* β-Si$_3$N$_4$(0001) (F: 6.0 nm⁻², NH: 6.0 nm⁻²), etch step (*N)2(*NH)SiF + HF(g) → (*N)(*NH)SiF2 + *NH (HF breaking the Si-N back bond (to *N)), 1.50 nm² surface cell: r²SCAN+rVV10 (remark: the product has a lower form) ZPE(product) − ZPE(separated reactants) 0.12 eV
* 4H-SiC (P6$_3$mc, hexagonal), vacancy–S defect pair (V$_{\mathrm{C}}$–S$_{\mathrm{C}}$), lowest formation energy configuration for each q: HSE06 (remark: not checked against measurements) ΔE$_f$ (q = 0) at a hydrostatic volume change ΔV/V$_0$ = -1.5% 170 meV, ΔE$_f$ (q = 0) at a hydrostatic volume change ΔV/V$_0$ = +1.5% -176 meV, formation energy at -2% (001) biaxial strain relative to the unstrained crystal, q = 0 196 meV, formation energy at +2% (001) biaxial strain relative to the unstrained crystal, q = 0 -322 meV, formation energy at -1% strain under [100] uniaxial stress relative to the unstrained crystal, charge state 0, energetically most favourable orientation -75 meV, formation energy at +1% strain under [100] uniaxial stress relative to the unstrained crystal, charge state 0, energetically most favourable orientation -176 meV
* interstitial In near the interface of amorphous HfO2 on amorphous InGaZn4O7, 6.0 Å into the amorphous HfO2 from interface 1, bonded to 6 O at charge +3, bonded to 1 Hf + 3 O at charge +1: HSE06 (remark: one site in one model) total spin magnetisation in charge state +2 1 μ_B, shortest bond distance from the In atom, to a neighbouring O, charge state +2 2.130 Å, intrinsic atomic orbital (IAO) partial charge of In in charge state +2 0.77 e, Hirshfeld spin population of the most spin-polarized atom, In, charge state +2 0.35 μ_B
* aqueous conversion of [Cu(C4H5NO4)(H2O)2] (square pyramidal, doublet, ligand bound by 1 amine N and 2 carboxyl O) to [Cu(C4H5NO4)(H2O)3] (square pyramidal, doublet, ligand bound by 1 amine N and 1 carboxyl O), balanced by liquid water; ligand, in any protonation state: L-aspartate: ωB97M-V/SMD//B3LYP-D4 with no outer waters (remark: not checked against measurements) standard Gibbs free energy change at 25 °C 2.0 kJ/mol